First-principles data

According to HSE06+D3, Bi$_{2}$YO$_{2}$Cl$_{5}$ (Cmcm) has a calculated least direct gap of 3.52 eV, a density of 5.42 g/cm³ and an energy above competing phases of 94 meV/atom.

According to HSE06, tetragonal Pb$_{2}$CsBr$_{5}$ has a calculated least direct gap of 4.11 eV.

According to HSE06, Cu2ScInO4 (P2/m) has a calculated least direct gap of 2.86 eV.

At the HSE06 level, NbOCl2F (P-421m) shows a calculated least direct gap of 4.15 eV.

At the HSE06 level, Na3BiS4 (P63/mmc) shows a calculated least direct gap of 1.13 eV.

At the HSE06 level, LaCsSeS (P3m1) shows a calculated least direct gap of 3.47 eV.

At the HSE06 level, Ti$_{2}$Tl$_{2}$O$_{7}$ (Fd$\bar{3}$m) shows a calculated least direct gap of 0.95 eV.

At the HSE06 level, Ho$_{2}$O$_{2}$Se (P$\bar{3}$m1) (remark: 4f levels left out) shows a calculated least direct gap of 3.28 eV.